First-principles data

| crystal | symmetry | theory | result |
|---|---|---|---|
| Y2AgHg | No. 225 | DFT (r2SCAN) | 400–700 nm absorption cross section per volume of a sphere in water in the small-particle limit 21 μm²/μm³; 700–1350 nm absorption cross section per volume of a sphere in water in the small-particle limit 9.7 μm²/μm³ |
| Ba2GaHP4O14 | No. 2 | DFT (r2SCAN) | magnitude of the Ga quadrupole coupling constant 4.32 MHz; highest Ga NQR frequency 2.38 MHz; principal component of the electric field gradient at the hydrogen site 0.49 ×10²¹ V/m²; electric field gradient asymmetry η at the hydrogen nucleus 0.59; magnitude of the H quadrupole coupling constant 0.034 MHz; highest H NQR frequency 0.030 MHz |
| Sr2Cu3Ge5 | No. 72 | DFT (r2SCAN) | calculated energy band gap 0.0 eV |
| Ra4TeSe3 | No. 47 | hybrid DFT (HSE06) | calculated minimum direct energy gap 2.79 eV; calculated E_gap with SO coupling 2.53 eV; calculated smallest same-k valence-to-conduction gap with SOC 2.53 eV |